First-principles data

PBEsol on r2SCAN geometries gives vacancy-mediated zirconium diffusion in Al3Ni2 in P-3m1, No. 164 (at a Ni lattice site with a paired Ni vacancy, rich limits bounded by the pure elements or by spontaneously forming vacancies, no competing compounds included) (remark: the same calculation in r2SCAN missed its lab check; an upper bound; diffusion in real samples may be far faster) an activation energy of diffusion with equilibrium vacancies (Ni-rich) of 3.94 eV and an activation energy of diffusion with equilibrium vacancies (Al-rich) of 2.38 eV.
r2SCAN gives vacancy-mediated germanium diffusion in AlSc in Pm-3m, No. 221 (Ge on an Sc site next to an Sc vacancy, the lowest-energy complex having Ge shifted to Al's site, μ limits set by elemental references or spontaneous vacancies, other phases excluded) (remark: this method missed its lab check; an upper bound; diffusion in real samples may be far faster) an activation energy of diffusion with equilibrium vacancies (Sc-rich) of 1.96 eV and an activation energy of diffusion with equilibrium vacancies (Al-rich) of 0.97 eV.
PBEsol on r2SCAN geometries predicts that Be migration by the vacancy mechanism in MoP in P-6m2 (on P's site, paired with a vacancy of P, rich limits set by the pure elements or spontaneous vacancies, ignoring other compounds) (remark: the same calculation in r2SCAN missed its lab check; diffusion in real samples may be far faster) has an activation energy of diffusion with equilibrium vacancies (Mo-rich) of 3.80 eV and an activation energy of diffusion with equilibrium vacancies (P-rich) of 5.32 eV.
RPBE on r2SCAN geometries predicts that vacancy-mediated vanadium diffusion in CNTi2 in I4_1/amd, No. 141 (ordered alloy, substitutional on the Ti site, paired with a Ti vacancy) (remark: the same calculation in r2SCAN missed its lab check; diffusion in real samples may be far faster) has an activation energy of diffusion with equilibrium vacancies (against bulk Ti) of 9.01 eV.
optB86b-vdW on r2SCAN geometries predicts that vacancy-mediated gallium diffusion in Al2Pt in Fm-3m, No. 225 (at an Al lattice site with a paired Al vacancy, rich limits bounded by the pure elements or by spontaneously forming vacancies, no competing compounds included) (remark: the same calculation in r2SCAN missed its lab check; diffusion in real samples may be far faster) has an activation energy of diffusion with equilibrium vacancies (Pt-rich) of 1.88 eV and an activation energy of diffusion with equilibrium vacancies (Al-rich) of 3.21 eV.
PBEsol on r2SCAN geometries predicts that vacancy-mediated niobium diffusion in RuTi in Pm-3m, No. 221 (at a Ru lattice site with a paired Ru vacancy, rich limits bounded by the pure elements or by spontaneously forming vacancies, no competing compounds included) (remark: the same calculation in r2SCAN missed its lab check; a structure wasn't relaxed in its final electronic state; an upper bound; diffusion in real samples may be far faster) has an activation energy of diffusion with equilibrium vacancies (Ru-rich) of 6.88 eV and an activation energy of diffusion with equilibrium vacancies (Ti-rich) of 5.37 eV.
PBEsol on r2SCAN geometries gives vacancy-mediated niobium diffusion in AlRh in Pm-3m, No. 221 (at a Rh lattice site with a paired Rh vacancy, rich limits bounded by the pure elements or by spontaneously forming vacancies, no competing compounds included) (remark: the same calculation in r2SCAN missed its lab check; an upper bound; diffusion in real samples may be far faster) an activation energy of diffusion with equilibrium vacancies (Rh-rich) of 5.40 eV and an activation energy of diffusion with equilibrium vacancies (Al-rich) of 3.46 eV.
RPBE on r2SCAN geometries predicts that vacancy-mediated rhodium diffusion in IrSi in Pnma, No. 62 (Rh_Si + V_Si start, lowest-energy pair with Rh on the Ir site, axes b < a < c, rich limits from the elemental phases or spontaneous vacancy formation, competing phases ignored) (remark: the same calculation in r2SCAN missed its lab check; an upper bound; diffusion in real samples may be far faster) has an activation energy of diffusion with equilibrium vacancies (Ir-rich) of 2.13 eV and an activation energy of diffusion with equilibrium vacancies (Si-rich) of 3.46 eV.
PBEsol on r2SCAN geometries gives vacancy-mediated vanadium diffusion in AlCTa2 in P6_3/mmc, No. 194 (replacing aluminum, with an aluminum-site vacancy as its partner) (remark: the same calculation in r2SCAN missed its lab check; diffusion in real samples may be far faster) an activation energy of diffusion with equilibrium vacancies (against bulk Al) of 4.18 eV.
RPBE on r2SCAN geometries predicts that vacancy-mediated indium diffusion in Os in P6_3/mmc, No. 194 (replacing osmium, with an osmium-site vacancy as its partner) (remark: the same calculation in r2SCAN missed its lab check on differences between solutes) has an activation energy of diffusion with equilibrium vacancies of 5.42 eV and an activation energy of diffusion at a fixed vacancy concentration of 2.34 eV.
RPBE on r2SCAN geometries predicts that vacancy-mediated zirconium diffusion in AlOs in Pm-3m, No. 221 (at an Al lattice site with a paired Al vacancy, rich limits bounded by the pure elements or by spontaneously forming vacancies, no competing compounds included) (remark: the same calculation in r2SCAN missed its lab check; an upper bound; diffusion in real samples may be far faster) has an activation energy of diffusion with equilibrium vacancies (Os-rich) of 5.57 eV and an activation energy of diffusion with equilibrium vacancies (Al-rich) of 6.29 eV.
PBEsol on r2SCAN geometries predicts that Be migration by the vacancy mechanism in Ta2N in P-31m (on Ta's site, paired with a vacancy of Ta, rich limits set by the pure elements or spontaneous vacancies, ignoring other compounds) (remark: the same calculation in r2SCAN missed its lab check; diffusion in real samples may be far faster) has an activation energy of diffusion with equilibrium vacancies (Ta-rich) of 5.70 eV and an activation energy of diffusion with equilibrium vacancies (N-rich) of 4.11 eV.